Calculations on an added B atom (bonded to 1 O at 1.37 Å and 4 Mo at 2.17 to 2.58 Å; 1.2 Å outside the electrode's outer plane) at interstitial B (1.2 Å outside the electrode's outer plane) in a stack of Mo(110)/amorphous Al₂O₃/Mo(110) with an excess of 6.2 O atoms nm⁻² with LAK ΔSCF on r2SCAN geometries (remark: atoms' shifts narrowly missed their lab check; one small model of the interface; the stack has a lower, rebuilt form; includes a wider rearrangement of the stack; atoms move off their sites; the oxide's binding energies are probably too high) yield a Fermi-level-referenced B 1s binding energy (calibrated with one measured line) of 188.45 eV.